Crystal & Symmetry & Case & Functional & Remark & Result \\
\hline
N occupying the oxygen site in amorphous 2:2:1 In-Ga-Zn oxide & - & E$_F$ at CBM, vs. ½N$_2$ and ½O$_2$, original O-site coordination: 1 Ga (1.89 Å) + 2 In (2.08, 2.09 Å) & r2SCAN & a learned potential made the glass; not checked against measurements, and a related check on crystals missed; one site in one model & E^f (q = +1) 4.46 eV; E^f (q = -1) 3.69 eV \\
stepped silicon (001)-(2×1) surface, rebonded SB edge structure, all other surface sites capped by H & - & reaction SiH2I2(g) → SiH2I* + I* (dissociative adsorption) at two neighbouring rebonded atoms at a step's foot (bare Si and bare Si), 4.73 nm² surface cell & r2SCAN+rVV10 & this method missed its lab check on barriers & barrier height referenced to the adsorbed state 0.11 eV; transition state energy with respect to the isolated reactants -0.49 eV; activation energy for the back reaction 2.35 eV \\
amorphous InGaZnO4 & - & O atom (bonded to 1 Ga and 2 Zn; 2.48 Å from the defect) at an O vacancy (charge +2; the missing O was bonded to 3 In and 1 Zn; nearest metals Zn at 1.7 Å, In at 2.2 Å, In at 2.3 Å, Ga at 3.1 Å and Ga at 3.3 Å) & HSE06 on r2SCAN geometries & such values missed their lab check; a learned potential made the glass; includes a lasting rearrangement of the glass & ¹⁷O quadrupolar coupling constant C_Q 7.16 MHz \\
CH$_3$N* → CH$_2$N* + H* on Ni(111) & - & - & harmonic transition-state theory on rev-vdW-DF2 & this method missed its lab check on barriers & decadic logarithm of the forward rate coefficient in s⁻¹ at 200 °C 4.8; decadic logarithm of the forward rate coefficient in s⁻¹ at 300 °C 6.2; decadic logarithm of the forward rate coefficient in s⁻¹ at 400 °C 7.1; log10 of the reverse rate coefficient in s⁻¹ per surface site at 300 °C, for unit coverages of the reacting species 6.5 \\
beta-Ga$_2$O$_3$ & C2/m & As-on-O substitution, O site with Ga coordination number 3 and average bond distance 1.91 Å, supercell moment 0 μB for charge +1, 1 μB for charge 0, metastable atomic arrangement for charge +1 & HISS & a lower electronic state was found; one charge is never the lowest (negative U); one vibration describes it poorly; from an extrapolated curve; such values missed their lab check & Huang–Rhys factor S for relaxation in charge state 0 from the geometry of charge state +1 58 \\
a 6-atom Cu cluster on bare AlN(10-10) & - & lowest form found, unreacted with the surface & rev-vdW-DF2 & the same calculation in r2SCAN+rVV10 missed its lab check; the flat form isn't level & average adatom–adatom binding energy per atom of the cluster, isolated-adatom reference (positive = attractive) 0.76 eV; single-atom removal energy, referenced to an isolated adatom on the surface 0.95 eV; E$_f$/atom, referenced to the bulk metal 0.70 eV; E$_b$ = (E$_{slab}$ + n E$_{atom}$ − E$_{cluster}$/slab)/n 2.90 eV; dissociation energy into adsorbed 4-atom and 2-atom clusters 1.04 eV; dissociation energy into adsorbed 3-atom and 3-atom clusters 1.02 eV \\
the reaction CH2C(CH2)O* → CH2C(CH)O* + H* on Pt(111) & - & - & RPBE//rev-vdW-DF2 & not checked against measurements & ΔE of reaction with adsorbates at infinite separation 0.17 eV \\
Si0.5Ge0.5(100)-(2×1), with one H on each dimer atom & - & etch step (*Ge)2(*SiH)GeH + F(g) → (*Ge)2(*SiH)Ge• + HF(g) (F• taking H), 1.22 nm² cell & r2SCAN+rVV10 & one random arrangement of the alloy & zero-point vibrational energy (ZPVE) correction to the reaction energy, with reactants and products at infinite separation 0.05 eV \\
amorphous In-Zn-O with In:Zn = 5:1 & - & In atom (bonded to 5 O at 2.10 to 2.20 Å), pristine structure from quench run 2 & LAK on r2SCAN geometries & such values missed their lab check, which had only other elements; a learned potential made the glass & C_Q(¹¹⁵In) 226 MHz \\
Cl–H bond cleavage in adsorbed HCl on Mo(110), leaving Cl* and H* & - & - & optB88-vdW//rev-vdW-DF2 & not checked against measurements & ΔE of reaction with adsorbates at infinite separation -2.47 eV \\
adsorbed GaCl on bare Cu(111) & - & intact molecule, surface coverage 1.14 nm^-2 & vdW-DF2 & - & minimum Ga-Cu distance between adsorbate Ga and surface Cu 2.53 Å \\
TiF4 adsorbed on Si-terminated C49-TiSi2(021) (axes a < c < b) & - & - & r2SCAN+rVV10//rev-vdW-DF2 & the same calculation in rev-vdW-DF2 missed its lab check on binding energies & adsorption free energy in the harmonic approximation at 200 °C and 10 Pa 0.74 eV; adsorption free energy in the harmonic approximation at 300 °C and 10 Pa 0.95 eV; adsorption free energy in the harmonic approximation at 400 °C and 10 Pa 1.16 eV \\